When a Sn-for-Co substitution in MnCo2Ge (Fm-3m, #225) (1 in 16) is calculated with GGA-PBEsol, the electronic DOS in a window of about ±0.4 eV centered on the Fermi energy is 0.431 states/eV per atom, the degree of spin polarisation around E_F is 34.69 %, the cell spin magnetic moment is 41 Bohr magnetons and the max. atomic spin moment m_s is 3.103 Bohr magnetons.

When neutral C on the N site (site 2 of 3) in HfNb5C3N3 (P3m1, #156) (48-atom cell) is calculated with GGA-PBEsol, the electronic DOS in a window of about ±0.4 eV centered on the Fermi energy is 0.338 states/eV per atom.

When a Pd-for-Pt substitution in PtAg3 (Pm-3m, #221) (1 in 8) is calculated with rSCAN, the electronic DOS in a window of about ±0.4 eV centered on the Fermi energy is 0.291 states/eV per atom.

When a Sc-for-La substitution (next to 7 Ga) in La4RhGa3 (Pmm2, #25) (1 in 16) is calculated with r2SCAN+SOC, the electronic DOS in a window of about ±0.4 eV centered on the Fermi energy is 0.858 states/eV per atom.

We ran mBEEF on Zr2Sn2FeCo (P4212, #90) and found that its electronic DOS in a window of about ±0.4 eV centered on the Fermi energy is 0.595 states/eV per atom, its degree of spin polarisation around E_F is -22.95 % and its max. atomic spin moment m_s is 1.915 Bohr magnetons.

We ran LDA on a Re-for-Mn substitution in VMn2Al5 (I4/mmm, #139) (1 in 8) and found that its electronic DOS in a window of about ±0.4 eV centered on the Fermi energy is 0.607 states/eV per atom, its degree of spin polarisation around E_F is -19.29 %, its cell spin magnetic moment is 14.97 Bohr magnetons and its max. atomic spin moment m_s is 2.081 Bohr magnetons.

We ran GGA-PBEsol on a Pb-for-Pt substitution (8-fold site) in Pt2Te (C2/m, #12) (1 in 24) and found that its electronic DOS in a window of about ±0.4 eV centered on the Fermi energy is 0.463 states/eV per atom.

When a P-for-Se substitution (3-fold site) in Pt4CuSe8 (R-3m, #166) (1 in 16) is calculated with vdW-DF3-opt1, the electronic DOS in a window of about ±0.4 eV centered on the Fermi energy is 0.299 states/eV per atom.

When Si3C (P-1, #2) is calculated with HSE, the electronic DOS in a window of about ±0.4 eV centered on the Fermi energy is 0.145 states/eV per atom.

We ran r2SCAN+D3(BJ) on a neutral Cu-on-V antisite (site 3 of 5) in V12CuGe3 (Pmmm) (32-atom cell) and found that its electronic DOS in a window of about ±0.4 eV centered on the Fermi energy is 1.110 states/eV per atom.

When a neutral Sb vacancy in Sc6Sb2As3Te (C2/m) (36-atom cell) is calculated with vdW-DF2, the electronic DOS in a window of about ±0.4 eV centered on the Fermi energy is 0.429 states/eV per atom.

When ZrTi4Mn (C2/m, #12) is calculated with HSE, the electronic DOS in a window of about ±0.4 eV centered on the Fermi energy is 0.535 states/eV per atom.

We ran OFR2 on neutral Mo on the Zr site (site 2 of 2) in ZrMoN2 (R-3, #148) (48-atom cell) and found that its electronic DOS in a window of about ±0.4 eV centered on the Fermi energy is 0.322 states/eV per atom.

When Nb2SiC (P63/mmc, #194) is calculated with vdW-DF-C09, the electronic DOS in a window of about ±0.4 eV centered on the Fermi energy is 0.372 states/eV per atom.

When a neutral Ag vacancy (site 3 of 4) in Ag4Al3 (P1) (28-atom cell) is calculated with r²SCAN, the electronic DOS in a window of about ±0.4 eV centered on the Fermi energy is 0.289 states/eV per atom.

We ran rev-vdW-DF2 on an In-for-Cu substitution (site 2 of 2) in enargite (Cu3AsS4) (1 in 12) and found that its electronic DOS in a window of about ±0.4 eV centered on the Fermi energy is 0.381 states/eV per atom.